* iron tantalum sulfide FeTa2S4 (P-3m1): r²SCAN+rVV10 energy of formation -1.03 eV/atom
* FrNa3Li12Ge4O16 (I4/m): r2SCAN meta-GGA energy of formation -2.07 eV/atom
* Sc-Mg-Ti compound Sc2MgTi (P4/mmm): r2SCAN meta-GGA energy of formation -0.01 eV/atom
* CdGa2Po4 (I-4): r²SCAN+rVV10 energy of formation -0.25 eV/atom